Computed values

Task: estimate the r2SCAN+rVV10 result for O adsorbed on clean diamond C(100)-2×1 with unbuckled dimers, 7.9 atoms/nm² (surface unit cell of 1.01 nm²) (remark: a rebuilt layer, which a real surface needn't reach; r2SCAN+rVV10's magnetism here may be an artefact).
Answer: mean Bader charge before the modification (surface C bonded to 2 O of the added atoms) -0.04 e, mean Bader charge after the modification (surface C bonded to 2 O of the added atoms) 0.83 e, mean length of the intact back bonds to C before the modification (surface C bonded to 2 O of the added atoms) 1.506 Å and mean length of the intact back bonds to C after the modification (surface C bonded to 2 O of the added atoms) 1.523 Å

Q: What does r2SCAN+rVV10 give for a rearranged form of amorphous SiO2 with free OH, after adsorbing 5.5 HF per nm² (1.45 nm² cell) (remark: a rebuilt layer, which a real surface needn't reach; one patch of a glass that a learned potential made)?
A: The mean Bader charge before the modification (surface Si bonded to 1 F of the added atoms) is 3.34 e, the mean Bader charge after the modification (surface Si bonded to 1 F of the added atoms) is 3.37 e, the mean length of the intact back bonds to O before the modification (surface Si bonded to 1 F of the added atoms) is 1.641 Å and the mean length of the intact back bonds to O after the modification (surface Si bonded to 1 F of the added atoms) is 1.606 Å.

Q: What does r2SCAN+rVV10 give for fluorinated α-Al2O3(0001), with 15.3 bridging F per nm², after adsorbing 1.5 HF per nm² (1.37 nm² cell) (remark: a rebuilt layer, which a real surface needn't reach)?
A: The mean Bader charge before the modification (lifted surface O bonded to 2 H of the added atoms) is -1.73 e, the mean Bader charge after the modification (lifted surface O bonded to 2 H of the added atoms) is -1.27 e, the mean length of the intact back bonds to Al before the modification (lifted surface O bonded to 2 H of the added atoms) is 1.919 Å and the mean length of the intact back bonds to Al after the modification (lifted surface O bonded to 2 H of the added atoms) is 1.951 Å.

Q: What does r2SCAN+rVV10 give for O adsorbed on clean Cu(100), coverage 15.8 nm⁻² (surface unit cell of 1.01 nm²) (remark: a rebuilt layer, which a real surface needn't reach; r2SCAN+rVV10's magnetism here may be an artefact)?
A: The mean Bader charge before the modification (surface Cu bonded to 2 O of the added atoms) is 0.00 e, the mean Bader charge after the modification (surface Cu bonded to 2 O of the added atoms) is 0.53 e, the mean length of the intact back bonds to Cu before the modification (surface Cu bonded to 2 O of the added atoms) is 2.512 Å and the mean length of the intact back bonds to Cu after the modification (surface Cu bonded to 2 O of the added atoms) is 2.623 Å.

Q: What does r2SCAN+rVV10 give for initially bare Ge(100), with buckled dimers (p(2×2)), after adsorbing 7.8 H per nm² (1.28 nm² cell) (remark: a rebuilt layer, which a real surface needn't reach)?
A: The mean Bader charge before the modification (surface Ge bonded to 1 H of the added atoms) is 0.07 e, the mean Bader charge after the modification (surface Ge bonded to 1 H of the added atoms) is 0.31 e, the mean length of the intact back bonds to Ge before the modification (surface Ge bonded to 1 H of the added atoms) is 2.500 Å and the mean length of the intact back bonds to Ge after the modification (surface Ge bonded to 1 H of the added atoms) is 2.467 Å.

Q: What does r2SCAN+rVV10 give for Cl adsorbed on clean Ag(111), coverage 10.4 nm⁻² (surface unit cell of 0.86 nm²) (remark: a rebuilt layer, which a real surface needn't reach)?
A: The mean Bader charge before the modification (surface Ag bonded to 2 Cl of the added atoms) is -0.02 e, the mean Bader charge after the modification (surface Ag bonded to 2 Cl of the added atoms) is 0.29 e, the mean length of the intact back bonds to Ag before the modification (surface Ag bonded to 2 Cl of the added atoms) is 2.881 Å and the mean length of the intact back bonds to Ag after the modification (surface Ag bonded to 2 Cl of the added atoms) is 2.900 Å.

Task: estimate the r2SCAN+rVV10 result for a structurally rearranged, initially clean (001) face of monoclinic HfO₂ that has adsorbed 2.8 HF molecules per square nanometer (surface unit cell of 1.05 nm²) (remark: a rebuilt layer, which a real surface needn't reach).
Answer: mean Bader charge before the modification (surface Hf bonded to 1 F of the added atoms) 2.65 e, mean Bader charge after the modification (surface Hf bonded to 1 F of the added atoms) 2.74 e, mean length of the intact back bonds to O before the modification (surface Hf bonded to 1 F of the added atoms) 2.099 Å and mean length of the intact back bonds to O after the modification (surface Hf bonded to 1 F of the added atoms) 2.151 Å

Task: estimate the r2SCAN+rVV10 result for Br adsorbed on clean Al(111), coverage 3.6 nm⁻² (surface unit cell of 0.83 nm²).
Answer: mean Bader charge before the modification (surface Al bonded to 1 Br of the added atoms) 0.01 e, mean Bader charge after the modification (surface Al bonded to 1 Br of the added atoms) 0.48 e, mean length of the intact back bonds to Al before the modification (surface Al bonded to 1 Br of the added atoms) 2.833 Å and mean length of the intact back bonds to Al after the modification (surface Al bonded to 1 Br of the added atoms) 2.874 Å

Q: What does r2SCAN+rVV10 give for initially bare bixbyite In2O3(111), after replacing 6.8 O per nm² by S (surface unit cell of 1.78 nm²)?
A: The mean Bader charge before the modification (surface In bonded to 3 S of the added atoms) is 1.93 e, the mean Bader charge after the modification (surface In bonded to 3 S of the added atoms) is 1.59 e, the mean length of the intact back bonds to O before the modification (surface In bonded to 3 S of the added atoms) is 2.262 Å and the mean length of the intact back bonds to O after the modification (surface In bonded to 3 S of the added atoms) is 2.263 Å.

Task: estimate the r2SCAN+rVV10 result for Ru(0001) precovered with 1/4 ML O in hcp hollow sites (2×2) after adsorption of 15.9 Cl atoms per nm² (surface unit cell of 1.01 nm²) (remark: a rebuilt layer, which a real surface needn't reach).
Answer: mean Bader charge before the modification (lifted surface Ru bonded to 6 Cl of the added atoms) 0.11 e, mean Bader charge after the modification (lifted surface Ru bonded to 6 Cl of the added atoms) 1.05 e, mean length of the intact back bonds to Ru before the modification (lifted surface Ru bonded to 6 Cl of the added atoms) 2.700 Å and mean length of the intact back bonds to Ru after the modification (lifted surface Ru bonded to 6 Cl of the added atoms) 2.697 Å

Q: What does r2SCAN+rVV10 give for F-adsorbed TiN(100) (θ = 16.8 F/nm², initially adsorbate-free surface) (surface unit cell of 0.71 nm²) (remark: a rebuilt layer, which a real surface needn't reach; the slab may be too thin)?
A: The mean Bader charge before the modification (lifted surface Ti bonded to 1 F of the added atoms) is 1.78 e, the mean Bader charge after the modification (lifted surface Ti bonded to 1 F of the added atoms) is 2.08 e, the mean length of the intact back bonds to N before the modification (lifted surface Ti bonded to 1 F of the added atoms) is 2.123 Å and the mean length of the intact back bonds to N after the modification (lifted surface Ti bonded to 1 F of the added atoms) is 2.161 Å.

Task: estimate the r2SCAN+rVV10 result for MgO(111) (fluorinated, initial bridging F: 13.1 nm⁻², O replaced: 6.6 nm⁻², 2 F added per O removed) (surface unit cell of 0.92 nm²) (remark: a rebuilt layer, which a real surface needn't reach).
Answer: mean Bader charge before the modification (surface Mg bonded to 1 F of the added atoms) 1.75 e, mean Bader charge after the modification (surface Mg bonded to 1 F of the added atoms) 1.76 e, mean length of the intact back bonds to F, O before the modification (surface Mg bonded to 1 F of the added atoms) 2.058 Å and mean length of the intact back bonds to F, O after the modification (surface Mg bonded to 1 F of the added atoms) 2.062 Å

Q: What does r2SCAN+rVV10 give for Cl-substituted a-InGaZnO₄ (initially bare, 7.7 O nm⁻² replaced, 2 Cl for each) (surface unit cell of 1.16 nm²) (remark: a rebuilt layer, which a real surface needn't reach; one patch of a glass that a learned potential made)?
A: The mean Bader charge before the modification (surface Zn bonded to 2 Cl of the added atoms) is 1.29 e, the mean Bader charge after the modification (surface Zn bonded to 2 Cl of the added atoms) is 1.26 e, the mean length of the intact back bonds to O before the modification (surface Zn bonded to 2 Cl of the added atoms) is 1.969 Å and the mean length of the intact back bonds to O after the modification (surface Zn bonded to 2 Cl of the added atoms) is 1.950 Å.

Task: estimate the r2SCAN+rVV10 result for Cl-adsorbed RuAl(110) (θ = 8.0 Cl/nm², initially adsorbate-free surface) (surface unit cell of 1.00 nm²) (remark: r2SCAN+rVV10's magnetism here may be an artefact).
Answer: mean Bader charge before the modification (surface Ru bonded to 2 Cl of the added atoms) -1.83 e, mean Bader charge after the modification (surface Ru bonded to 2 Cl of the added atoms) -1.29 e, mean length of the intact back bonds to Al before the modification (surface Ru bonded to 2 Cl of the added atoms) 2.577 Å and mean length of the intact back bonds to Al after the modification (surface Ru bonded to 2 Cl of the added atoms) 2.608 Å

Q: What does r2SCAN+rVV10 give for AlN(10-10), with one OH on each top Al and one H on each top N, after replacing 4.3 OH per nm² by F (surface unit cell of 0.93 nm²) (remark: the starting surface has a lower form)?
A: The mean Bader charge before the modification (surface Al bonded to 1 F of the added atoms) is 2.52 e, the mean Bader charge after the modification (surface Al bonded to 1 F of the added atoms) is 2.53 e, the mean length of the intact back bonds to N before the modification (surface Al bonded to 1 F of the added atoms) is 1.893 Å and the mean length of the intact back bonds to N after the modification (surface Al bonded to 1 F of the added atoms) is 1.887 Å.

Q: What does r2SCAN+rVV10 give for the otherwise clean (101̄0) surface of wurtzite ZnO at an adsorbed hydrogen coverage of 11.9 atoms nm⁻² (surface unit cell of 1.34 nm²)?
A: The mean Bader charge before the modification (surface Zn bonded to 1 H of the added atoms) is 1.24 e, the mean Bader charge after the modification (surface Zn bonded to 1 H of the added atoms) is 1.04 e, the mean length of the intact back bonds to O before the modification (surface Zn bonded to 1 H of the added atoms) is 1.888 Å and the mean length of the intact back bonds to O after the modification (surface Zn bonded to 1 H of the added atoms) is 2.050 Å.

Q: What does r2SCAN+rVV10 give for Si0.5Ge0.5(100), with OH on each dimer's Si and H on its Ge, on alternate sides of the row, after replacing 0.8 OH per nm² by F (surface unit cell of 1.23 nm²) (remark: one random arrangement of the alloy)?
A: The mean Bader charge before the modification (surface Si bonded to 1 F of the added atoms) is 1.08 e, the mean Bader charge after the modification (surface Si bonded to 1 F of the added atoms) is 1.00 e, the mean length of the intact back bonds to Ge, Si before the modification (surface Si bonded to 1 F of the added atoms) is 2.408 Å and the mean length of the intact back bonds to Ge, Si after the modification (surface Si bonded to 1 F of the added atoms) is 2.403 Å.

Task: estimate the r2SCAN+rVV10 result for Cl adsorbed on clean Pt(111), coverage 11.2 nm⁻² (surface unit cell of 0.80 nm²) (remark: a rebuilt layer, which a real surface needn't reach; r2SCAN+rVV10's magnetism here may be an artefact).
Answer: mean Bader charge before the modification (surface Pt bonded to 1 Cl of the added atoms) -0.05 e, mean Bader charge after the modification (surface Pt bonded to 1 Cl of the added atoms) 0.16 e, mean length of the intact back bonds to Pt before the modification (surface Pt bonded to 1 Cl of the added atoms) 2.783 Å and mean length of the intact back bonds to Pt after the modification (surface Pt bonded to 1 Cl of the added atoms) 2.774 Å

Q: What does r2SCAN+rVV10 give for initially bare NiAl(110), after adsorbing 8.7 S per nm² (0.92 nm² cell) (remark: a rebuilt layer, which a real surface needn't reach)?
A: The mean Bader charge before the modification (surface Ni bonded to 2 S of the added atoms) is -1.81 e, the mean Bader charge after the modification (surface Ni bonded to 2 S of the added atoms) is -0.89 e, the mean length of the intact back bonds to Al before the modification (surface Ni bonded to 2 S of the added atoms) is 2.443 Å and the mean length of the intact back bonds to Al after the modification (surface Ni bonded to 2 S of the added atoms) is 2.511 Å.

Q: What does r2SCAN+rVV10 give for Cl adsorbed on clean Mo(110), coverage 10.7 nm⁻² (surface unit cell of 0.84 nm²)?
A: The mean Bader charge before the modification (surface Mo bonded to 2 Cl of the added atoms) is -0.07 e, the mean Bader charge after the modification (surface Mo bonded to 2 Cl of the added atoms) is 0.37 e, the mean length of the intact back bonds to Mo before the modification (surface Mo bonded to 2 Cl of the added atoms) is 2.695 Å and the mean length of the intact back bonds to Mo after the modification (surface Mo bonded to 2 Cl of the added atoms) is 2.712 Å.

Task: estimate the r2SCAN+rVV10 result for rearranged bare β-Ga₂O₃(010) after 2-for-1 replacement of oxygen by bromine (0.7 O replaced per nm²) (surface unit cell of 1.37 nm²) (remark: a rebuilt layer, which a real surface needn't reach).
Answer: mean Bader charge before the modification (surface Ga bonded to 1 Br of the added atoms) 1.92 e, mean Bader charge after the modification (surface Ga bonded to 1 Br of the added atoms) 1.86 e, mean length of the intact back bonds to O before the modification (surface Ga bonded to 1 Br of the added atoms) 1.964 Å and mean length of the intact back bonds to O after the modification (surface Ga bonded to 1 Br of the added atoms) 1.895 Å

Q: What does r2SCAN+rVV10 give for 4H-SiC(0001), with one H on each top Si atom, after adsorbing 2.0 O per nm² (surface unit cell of 0.98 nm²) (remark: a rebuilt layer, which a real surface needn't reach; on the hexagonally stacked one of this polytype's two terraces)?
A: The mean Bader charge before the modification (surface Si bonded to 1 O of the added atoms) is 2.87 e, the mean Bader charge after the modification (surface Si bonded to 1 O of the added atoms) is 3.03 e, the mean length of the intact back bonds to C before the modification (surface Si bonded to 1 O of the added atoms) is 1.879 Å and the mean length of the intact back bonds to C after the modification (surface Si bonded to 1 O of the added atoms) is 1.871 Å.

Task: estimate the r2SCAN+rVV10 result for Br adsorbed on clean Au(100), coverage 3.0 nm⁻² (surface unit cell of 1.34 nm²).
Answer: mean Bader charge before the modification (surface Au bonded to 1 Br of the added atoms) -0.05 e, mean Bader charge after the modification (surface Au bonded to 1 Br of the added atoms) 0.08 e, mean length of the intact back bonds to Au before the modification (surface Au bonded to 1 Br of the added atoms) 2.891 Å and mean length of the intact back bonds to Au after the modification (surface Au bonded to 1 Br of the added atoms) 2.952 Å

Task: estimate the r2SCAN+rVV10 result for mixed H/Br-terminated Si(110), made from the one-H-per-top-Si-atom surface by replacing 0.8 H per nm² with Br (surface unit cell of 1.25 nm²).
Answer: mean Bader charge before the modification (surface Si bonded to 1 Br of the added atoms) 0.67 e, mean Bader charge after the modification (surface Si bonded to 1 Br of the added atoms) 0.41 e, mean length of the intact back bonds to Si before the modification (surface Si bonded to 1 Br of the added atoms) 2.346 Å and mean length of the intact back bonds to Si after the modification (surface Si bonded to 1 Br of the added atoms) 2.344 Å

Task: estimate the r2SCAN+rVV10 result for H adsorbed on clean Pd(111), coverage 5.1 nm⁻² (surface unit cell of 0.79 nm²) (remark: its electronic state is in doubt; r2SCAN+rVV10's magnetism here may be an artefact).
Answer: mean Bader charge before the modification (surface Pd bonded to 1 H of the added atoms) -0.04 e, mean Bader charge after the modification (surface Pd bonded to 1 H of the added atoms) 0.01 e, mean length of the intact back bonds to Pd before the modification (surface Pd bonded to 1 H of the added atoms) 2.754 Å and mean length of the intact back bonds to Pd after the modification (surface Pd bonded to 1 H of the added atoms) 2.759 Å

Task: estimate the r2SCAN+rVV10 result for the initially bare rutile TiO₂(110) surface at HF coverage of 7.8 nm⁻² (surface unit cell of 1.15 nm²) (remark: a rebuilt layer, which a real surface needn't reach; sensitive to the slab's thickness).
Answer: mean Bader charge before the modification (surface Ti bonded to 1 F of the added atoms) 2.33 e, mean Bader charge after the modification (surface Ti bonded to 1 F of the added atoms) 2.39 e, mean length of the intact back bonds to O before the modification (surface Ti bonded to 1 F of the added atoms) 1.951 Å and mean length of the intact back bonds to O after the modification (surface Ti bonded to 1 F of the added atoms) 1.950 Å

Task: estimate the r2SCAN+rVV10 result for 6.0 HF/nm² adsorbed on hydroxylated monoclinic ZrO₂(1̄11) with an initial bridging-OH coverage of 4.5 nm⁻² (surface unit cell of 1.33 nm²) (remark: a rebuilt layer, which a real surface needn't reach).
Answer: mean Bader charge before the modification (surface O bonded to 1 H of the added atoms) -1.28 e, mean Bader charge after the modification (surface O bonded to 1 H of the added atoms) -1.26 e, mean length of the intact back bonds to Zr before the modification (surface O bonded to 1 H of the added atoms) 2.159 Å and mean length of the intact back bonds to Zr after the modification (surface O bonded to 1 H of the added atoms) 2.294 Å

Q: What does r2SCAN+rVV10 give for a rearranged form of amorphous Si3N4 with F and NH, after replacing 0.9 N per nm² by 3 F each (1.16 nm² cell) (remark: one patch of a glass that a learned potential made)?
A: The mean Bader charge before the modification (surface Si bonded to 1 F of the added atoms) is 3.19 e, the mean Bader charge after the modification (surface Si bonded to 1 F of the added atoms) is 3.26 e, the mean length of the intact back bonds to N before the modification (surface Si bonded to 1 F of the added atoms) is 1.741 Å and the mean length of the intact back bonds to N after the modification (surface Si bonded to 1 F of the added atoms) is 1.724 Å.

Q: What does r2SCAN+rVV10 give for a rearranged form of bare C54-TiSi2(001), after adsorbing 7.7 H per nm² (surface unit cell of 1.57 nm²) (remark: a rebuilt layer, which a real surface needn't reach)?
A: The mean Bader charge before the modification (surface Si bonded to 1 H of the added atoms) is -0.64 e, the mean Bader charge after the modification (surface Si bonded to 1 H of the added atoms) is -0.03 e, the mean length of the intact back bonds to Si, Ti before the modification (surface Si bonded to 1 H of the added atoms) is 2.603 Å and the mean length of the intact back bonds to Si, Ti after the modification (surface Si bonded to 1 H of the added atoms) is 2.651 Å.

Task: estimate the r2SCAN+rVV10 result for H adsorbed on clean Ni(110), coverage 2.9 nm⁻² (surface unit cell of 0.68 nm²) (remark: its electronic state is in doubt).
Answer: mean Bader charge before the modification (surface Ni bonded to 1 H of the added atoms) -0.01 e, mean Bader charge after the modification (surface Ni bonded to 1 H of the added atoms) 0.08 e, mean length of the intact back bonds to Ni before the modification (surface Ni bonded to 1 H of the added atoms) 2.430 Å and mean length of the intact back bonds to Ni after the modification (surface Ni bonded to 1 H of the added atoms) 2.436 Å

Q: What does r2SCAN+rVV10 give for 1L-MoS₂ after adsorption of 8.6 O/nm² (surface unit cell of 1.40 nm²) (remark: a rebuilt layer, which a real surface needn't reach)?
A: The mean Bader charge before the modification (lifted surface Mo bonded to 5 O of the added atoms) is 1.33 e and the mean Bader charge after the modification (lifted surface Mo bonded to 5 O of the added atoms) is 2.50 e.